According to optB88-vdW, the (100) surface of LaZnSbO in P4/nmm (4.2 Å film) has an electron affinity of 2.89 eV.

At the r²SCAN level, the (100) face of argutite (germanium oxide) (4.5-Å-thick slab) shows an electron affinity of 6.07 eV.

At the HSE level, a freestanding sheet of MgSbSe₃ in R-3 (thickness of 3 layers) shows an electron affinity of 4.75 eV.

At the LDA level, a freestanding sheet of Janus SnSSe in P3m1 (thickness of 5 layers) (remark: doubtful) shows an electron affinity of 5.32 eV.

According to PBE0@PBE, a sheet of Bi3SbS2Te4 in Cm (1 layer) (remark: doubtful) has an electron affinity of 3.88 eV.

At the SCAN level, the (100) surface of YScN2 in P4/nmm (10.1 Å film) shows an electron affinity of 2.22 eV.

At the GGA-PBE level, the (010) surface of Al2In2BP5 in Cm (3.8 Å film) shows an electron affinity of 3.82 eV.

At the r²SCAN level, the (111) face of trimagnesium diphosphide (Mg₃P₂) in Pn-3m (13.8-Å-thick slab) shows an electron affinity of 2.61 eV.

According to HSE06@PBE, zincblende magnesium selenide (110) in F-43m (4.2-Å-thick slab) has an electron affinity of 3.09 eV.

At the PBEsol+D3 level, LiNbO3-type zinc metagermanate (11-20) in R3c (10.1-Å-thick slab) shows an electron affinity of 5.86 eV.

At the GGA-PBE level, Ge₄Si (100) in C2/m (17.4-Å-thick slab passivated with hydrogen) shows an electron affinity of 3.89 eV.

According to PBE+D3, the (11-20) face of aluminium nitride (AlN) (9.4-Å-thick slab) has an electron affinity of 2.87 eV. Measurements on AlN (P63mc) find an electron affinity of 1.9 eV.

At the HSE06@PBE level, the (100) face of stishovite (silicon(IV) oxide) in P4₂/mnm (4.2-Å-thick slab) shows an electron affinity of 3.76 eV. Experimentally, SiO2 (phase not stated) has an electron affinity of 0.9 eV.

At the HSE06@PBE level, a freestanding sheet of lanthanum oxide iodide (LaOI) in P4/nmm (thickness 1 layer) shows an electron affinity of 1.81 eV.

According to PBE+D3(BJ), a freestanding sheet of Al₂SeS in R3m (thickness of 2 layers) (remark: doubtful) has an electron affinity of 4.02 eV.

At the GGA-PBEsol level, a (110)-oriented film of cadmium(II) selenide (CdSe) (thickness t ≈ 9 Å) shows an electron affinity of 4.36 eV.

At the LDA level, a sheet of r-BN in R3m (5 layers) (remark: doubtful) shows an electron affinity of 1.81 eV. When BN (cubic, F-43m) is measured, the electron affinity is -0.3 eV.

At the TPSS level, a (100)-oriented film of AlGaN₂ (~10 Å thick ({11-20} of the parent hexagonal lattice), outermost Al replaced by Sb) shows an electron affinity of 2.85 eV.

At the rSCAN level, cotunnite-type barium dichloride (010) (9.3-Å-thick slab) shows an electron affinity of 1.30 eV.

According to GGA-PBEsol, SiGe (010) in Imm2 (11.9-Å-thick slab passivated with hydrogen) has an electron affinity of 3.53 eV.

At the HSE level, a sheet of ZrS2 shows an electron affinity of 5.06 eV.

According to GGA-PBEsol, NbTaO₅ (010) in Cm (5.8-Å-thick slab) has an electron affinity of 3.74 eV.

According to HSE03, a sheet of LiOH has an electron affinity of 1.09 eV.

At the PBE+D3(BJ) level, rocksalt lithium chloride (001) in Fm-3m (5.1-Å-thick slab) shows an electron affinity of 0.65 eV.